HSE06@PBE predicts that GeC3O8 [C2] has a computed smallest valence-to-conduction band gap at the same k-point of 6.034 eV.